DFT results

MgZnO2 (Pmc2₁) with Sn replacing 3.12% of the Zn atoms, a dopant density of 6.6×10²⁰ cm⁻³, ordered alloy, periodic array of neutral dopants, at the undoped r2SCAN lattice, no spin-orbit coupling by r²SCAN (remark: not checked against measurements; one dopant per cell can't show mixed charge states) => number of free carriers each dopant contributes to the host bands 0.00
Lu-doped β-Ga2O3 (C2/m, 1.67% of Ga sites substituted, 6.3×10²⁰ cm⁻³), periodic array of neutral dopants, site beside 6 O, at the undoped r2SCAN lattice, no spin-orbit coupling by r²SCAN (remark: not checked against measurements) => number of free carriers each dopant contributes to the host bands 0.00
2H-MoS2 (P63/mmc) with Ge on 2.08% of the S sites (7.7×10²⁰ cm⁻³), bulk layered crystal, periodic array of neutral dopants, at the undoped r2SCAN+rVV10 lattice, no spin-orbit coupling by HSE06 on r2SCAN+rVV10 geometries (remark: not checked against measurements; one dopant per cell can't show mixed charge states) => number of free carriers each dopant contributes to the host bands 0.00
P6_3mc ZnO with a substitutional Cd_Zn concentration of 5.9×10²⁰ cm⁻³ (1.39% of Zn sites), periodic array of neutral dopants, at the undoped r2SCAN lattice, no spin-orbit coupling by TASK on r2SCAN geometries (remark: not checked against measurements) => number of free carriers each dopant contributes to the host bands 0.00
B-doped InP (F-43m, 6.1×10²⁰ cm⁻³, 3.12% of In sites substituted), periodic array of neutral dopants, at the undoped r2SCAN+rVV10 lattice, no spin-orbit coupling by LAK on r2SCAN geometries (remark: not checked against measurements) => number of free carriers each dopant contributes to the host bands 0.00
heavily indium-doped GaN (P63mc, 6.25% of the gallium replaced, 2.7×10²¹ dopant atoms/cm³), periodic array of neutral dopants, at the undoped r2SCAN lattice, no spin-orbit coupling by TASK on r2SCAN geometries (remark: not checked against measurements) => number of free carriers each dopant contributes to the host bands 0.00
4H-SiC (P63mc) with Ti on 6.25% of the C sites (3.0×10²¹ cm⁻³), periodic array of neutral dopants, site beside 4 Si (quasi-cubic), at the undoped r2SCAN lattice, site symmetry m, no spin-orbit coupling by HSE06 on r2SCAN geometries (remark: not checked against measurements; the structure may be peculiar to so small a cell) => number of free carriers each dopant contributes to the host bands 0.00, calculated energy gap between the highest occupied and lowest unoccupied bands of the doped cell on the k-point mesh 0.619 eV